Computed values

* neutral Pd atom interacting with a neutral Au atom in vacuum, lowest-energy state found, with respect to the isolated atoms: scalar-relativistic r²SCAN (remark: not checked against measurements) pair potential V(r) at r = 0.9 Å 448.5 eV, pair potential V(r) at r = 1 Å 279.6 eV, pair potential V(r) at r = 1.1 Å 178.0 eV, pair potential V(r) at r = 1.2 Å 114.6 eV, pair potential V(r) at r = 1.3 Å 74.18 eV, pair potential V(r) at r = 1.4 Å 47.18 eV
* neutral Nb atom interacting with a neutral Pt atom in vacuum, lowest-energy state found, with respect to the isolated atoms: scalar-relativistic PBE0 (remark: not checked against measurements; lacks spin-orbit coupling, which matters here) pair potential V(r) at r = 1.8 Å -0.353 eV, pair potential V(r) at r = 2 Å -3.468 eV